{"formula": "Si-substituted wurtzite Zn0.67Mg0.33O (cation-site fraction 4.17%) with compensating cation vacancies (cation-site fraction 4.17%)", "case": "σ = 0, single SQS configuration, Zn28Mg16Si2O48", "xc": "r²SCAN", "remark": "not checked against measurements", "open-circuit LA velocity along c, vL^D [km/s]": 6.48}
{"formula": "wurtzite-structure GaN containing 8.33 at.% lithium and 16.7 at.% titanium relative to total cations", "case": "σ = 0, single SQS configuration, Ga36Ti8Li4N48", "xc": "LDA", "remark": "not checked against measurements", "open-circuit LA velocity along c, vL^D [km/s]": 7.47}
{"formula": "w-ZnS:Cd with Cd at 33.3% of cation sites", "case": "σ = 0, single SQS configuration, Zn32Cd16S48", "xc": "LDA", "remark": "not checked against measurements", "open-circuit LA velocity along c, vL^D [km/s]": 5.49}
{"formula": "w-ZnO:Ca with Ca at 25% of cation sites", "case": "(0001) film, +2% epitaxial strain, one Zn36Ca12O48 SQS supercell", "xc": "r²SCAN", "remark": "not checked against measurements", "open-circuit LA velocity along c, vL^D [km/s]": 5.82}